Computed values

| formula | symmetry | case | method | cell volume per atom [Å³ per atom] |
|---|---|---|---|---|
| LaSc3O6 | Pcca | no spin | r2SCAN+rVV10 | 13.2 |
| Y2Te3 | Immm | no spin | r2SCAN+rVV10 | 34.9 |
| GaHfN₂ | P2/m | - | DFT (r2SCAN) | 12.2 |
| W₂₆Bi | Im3̄m | no spin | DFT (r2SCAN) | 16.2 |